Simulation summary

At the rev-vdW-DF2 level, CH$_3$CH$_2$I(a) → C$_2$H$_5$(a) + I(a) on the Mo(110) surface with a preadsorbed bromine density of 5.3 atoms/nm² (1.12 nm² surface supercell) (remark: this method missed its lab check on clean surfaces' barriers; the layer rearranges into a higher form than its reference, and a lower one may exist; any barrier to entering the layer is left out) shows a TS energy vs. gas-phase reactant of -0.45 eV. According to RPBE//rev-vdW-DF2, the reaction Rh(C2H4)2(Cp)* → Rh(C2H4)2* + (Cp)* on Rh(111) precovered with 7.6 CO per nm² (1.57 nm² surface supercell) (remark: any barrier to entering the layer is left out; DFT didn't follow the whole path) has a TS energy vs. gas-phase reactant of 0.99 eV. According to rev-vdW-DF2, BH$_3$(ads) → BH$_2$(ads) + H(ads) on acetylacetonate-covered Ir(111) (1.9 ligands/nm²) (1.61 nm² cell, acac: acetylacetonate) (remark: this method missed its lab check on clean surfaces' barriers; any barrier to entering the layer is left out; the saddle is mainly another motion than the bond's breaking; further bonds break past the saddle) has a TS energy vs. gas-phase reactant of -2.62 eV.